## SrNbO3 (Pnma), r2SCAN structure, axes a < c < b
LAK results
ballistic conductance per area (across the (111) plane): 0.500 ×10¹⁵ S/m²